DFT results

## VPt [P4/mmm], (110) surface, 13.2 Å film
BEEF-vdW results
work function φ: 4.90 eV

## Zr5MoRh4 [P4/mmm, no. 123], (110) surface, thickness t = 7.0 Å
PBEsol results
work function φ: 4.09 eV

## ZrPd5Ag2 [I4/mmm], (100) surface, 4.0 Å film
EV93 results
work function φ: 3.95 eV

## Ti5In [P-62m, no. 189], (10-10) surface, thickness t = 13.1 Å
PBEsol results
work function φ: 3.20 eV

## HfTi2CrC4 [C2/m, no. 12], (010) surface, thickness t = 7.7 Å
HSE06 results
work function φ: 4.06 eV

## TiMoC [I41md], (110) surface, 7.5 Å film
LDA results
work function φ: 3.86 eV

## W2B [I4/mcm], (101) surface, 5.4 Å film
AM05 results
work function φ: 3.90 eV

## Nb6Mo5Mn [Immm, no. 71], (001) surface, thickness t = 20.2 Å
WC results
work function φ: 4.22 eV

## La5Ag4Sn [P4/mmm, no. 123], (110) surface, thickness t = 10.5 Å
PBEsol results
work function φ: 2.99 eV

## NbNi2Sn [Fm-3m, no. 225], (110) surface, thickness t = 8.7 Å
PBEsol results
work function φ: 4.56 eV

## TiVGe [Pnma, no. 62], (001) surface, thickness t = 16.0 Å
OFR2 results
work function φ: 4.18 eV

## TiZnGa [P-6m2], (11-20) surface, 16.7 Å film
HSEsol results
work function φ: 4.76 eV

## HfCoGe2 [P4/nmm, no. 129], (100) surface, thickness t = 11.3 Å
GAM results
work function φ: 4.11 eV

## NbMoRuC [P-6m2, no. 187], (11-20) surface, thickness t = 4.5 Å
vdW-DF3-opt1 results
work function φ: 4.22 eV

## MoNi2, (001) film, about 11 Å thick
r2SCAN results
work function φ: 4.18 eV

## PdNiSn, (010)-oriented film, ≈9-Å-thick layer, indices in the ordered crystal's lattice basis
r2SCAN results
work function φ: 4.60 eV

## Sc4AsS3 [I4/mmm, no. 139], (100) surface, thickness t = 5.2 Å
PBEsol results
work function φ: 3.37 eV

## La6ZnIn [I4/mmm], (100) surface, 5.3 Å film
PBEsol results
work function φ: 3.11 eV

## FePt4Pd4 [I4/mmm, no. 139], (110) surface, thickness t = 5.8 Å
r2SCAN results
work function φ: 5.09 eV

## MnCoGe [P63/mmc, no. 194], (10-10) surface, thickness t = 13.9 Å
HSE06 results
remark: doubtful
work function φ: 4.72 eV

## VCuAl [P4/nmm, no. 129], (100) surface, thickness t = 7.6 Å
HSE06 results
remark: doubtful
work function φ: 3.73 eV

## LaCuAlSi2 [I-4m2, no. 119], (100) surface, thickness t = 8.1 Å
LDA results
work function φ: 3.95 eV

## BiTeS2O [P4/nmm], (101) surface, 11.3 Å film
r²SCAN+rVV10 results
work function φ: 4.79 eV

## TaNiB [Cmcm, no. 63], (001) surface, thickness t = 6.1 Å
PBEsol results
work function φ: 4.48 eV